Calculated properties

amorphous SiO2 surface model (OH coverage = 4.1 nm⁻²), band of the antisymmetric Si-O stretch of O bonded to two Si (mixed with the Si-O stretch of OH bonded to Si; bend of OH bonded to Si; the lower in wavenumber of 2 such; 2 modes per cell) at the reacting site after the step O-H* + O-Si(nPr)Cl2* → (O)2Si(nPr)Cl* + HCl (earlier: Si(nPr)Cl3 binds at O-H and loses Cl as HCl), cell area 1.5 nm² | rev-vdW-DF2 (remark: such values missed their lab check in r2SCAN+rVV10; one small patch, and a learned potential made the glass; the product may have lower forms) | intensity-weighted band centre (harmonic) 921 cm^-1